Computed values

| Formula | System | Theory | Remark | Result |
|---|---|---|---|---|
| Zn0.0625Mg0.9375S0.75Se0.25/Al0.3125Ga0.6875As0.875P0.125 on Ge(110) | - | HSE06 + SOC | - | hole barrier from the first layer into the second -2.047 eV; calculated first layer's gap 3.960 eV; calculated second layer's gap 1.799 eV |
| F as an interstitial at the interface of Y3Si5(0001) on Si(111) | 1.3×10¹⁴ per cm² | r²SCAN | an idealized interface; this method failed its lab check | segregation energy (from the interior of Si) -3.50 eV; segregation energy (from the interior of Y3Si5) -1.01 eV; partition energy (inside Y3Si5 less inside Si) -2.49 eV; shift of the electron barrier (doped less clean) -0.01 eV |
| orthorhombic OsAs2(010) on columbite CaNb2O6(010) | - | r2SCAN+rVV10 with HSE06 band edges | - | valence offset (film less substrate) 3.17 eV; conduction offset (film less substrate) -0.86 eV |
| film of PdGa5 on Ge(100) | - | r2SCAN with HSE06 band edges | this method failed its lab check | electron barrier 0.66 eV; hole barrier -0.01 eV |
| I-42d CdGeAs2(110) on I-42d CuInSe2(110) | - | r2SCAN+rVV10 | not checked against measurements | valence offset (film less substrate) -0.05 eV; conduction offset (film less substrate) 0.06 eV |
| crystalline MoTaC2/a-HfO2, with 4.5 O/nm² at the interface | - | r²SCAN | a learned potential made the glass | work function of the parted electrode 5.340 eV |
| film of ZrCu5 on H-terminated diamond(111) | - | r2SCAN with HSE06 band edges | this method failed its lab check | electron barrier 4.35 eV; hole barrier 0.95 eV |
| La in place of Co at the interface of CoSi2(001) on Si0.5Ge0.5(001) | 1.62×10¹⁴ per cm² | r²SCAN | another sort of site lies lower; the contact is strongly strained; a lone dopant may differ; an idealized interface; this method failed its lab check | segregation energy (from the interior of CoSi2) -2.98 eV |
| L-Mg2NF(001)/tetragonal Pb2ZrTiO6(110) [perovskite (100)] interface | - | r2SCAN+rVV10 | - | work of separation 2.73 J/m²; shortest distance across 1.99 Å; interface dipole -0.78 eV |
| rhombohedral SrZrN2(10-14) on orthorhombic GdAlO3(100) | - | r2SCAN+rVV10 with HSE06 band edges | 4f levels left out | valence offset (film less substrate) 2.76 eV; conduction offset (film less substrate) -2.93 eV |
| 1L Bi2Se3 on a CoSi2(111) electrode | - | r2SCAN+rVV10 with HSE06 band edges | this method failed a lab check: a barrier's change between two contacts, against spectra | hole barrier 1.306 eV |
| arsenic impurity on the Si site at an abrupt Si(110)/SiO2 interface | 1.59·10¹⁴ at./cm² | r²SCAN | a nearly equal site gives another shift; an idealized interface; this method failed its lab check | segregation energy (from the interior of Si) 0.02 eV |
| TiN(001)–Sr-ended orthorhombic perovskite-type SrHfO3(101) interface | - | r2SCAN+rVV10 | - | spacing 2.31 Å |
| interface of Ca0.5Pb0.5TiO3 with LaAl0.25Sc0.75O3, strained to Ca0.5Pb0.5TiO3 (001) | - | a dielectric-dependent hybrid + SOC | this method failed a lab check: barrier for electrons | electron barrier from the first layer into the second 2.603 eV |
| Co(0001)–scheelite-type PbWO4(101) interface | - | r2SCAN+rVV10 | - | spacing 2.13 Å |
| rhombohedral InSe(0001)/hexagonal BN(0001) interface | - | r2SCAN+rVV10 | - | work of separation 0.29 J/m²; shortest distance across 3.46 Å; interface dipole 0.23 eV |